formula	symmetry	system	method	calculated band gap [eV]
MnGe7SeTe7	Cm	-	PBEsol0	1.3
Si2SbTe2Se	Pm	constrained to the Ge2SbTe2Se lattice	hybrid DFT (HSE06)	0.0